Computed values

Compound & Space group & System & Method & Remark & Result \\
\hline
Ca3Mn2O6 (001) surface & No. 139 & Mn termination above 2 O, from the bulk band edges & HSE06 hybrid DFT & - & E_vac − E_VBM 4.62 eV \\
YRu2Si2 & I4/mmm & - & r2SCAN meta-GGA & - & ΔHf -0.97 eV per atom \\
orthorhombic CaHfO3 & Pnma & (001) surface, ending in 2 O over O, from the bulk band edges & HSE06 hybrid DFT & - & E_vac − E_VBM 7.07 eV \\
MgMoTeO6 & No. 18 & N_O, 4c position, (x, y, z) = (0.23, 0.17, 0.21) & r²SCAN+rVV10 with HSE06 band edges & further charges may be stable & E_ZPL (electron capture, initial charge 0) 2.80 eV; structural relaxation energy after a defect of charge 0 captures an electron 0.82 eV; average phonon energy ⟨ħω⟩ for electron trapping at a defect of charge 0 65 meV; Huang–Rhys factor S (lower bound, electron capture, q = 0) 12.6; classical electron capture barrier for charge state 0 1.19 eV; peak emission energy Eem for electron capture at charge 0 (if radiative) 1.98 eV \\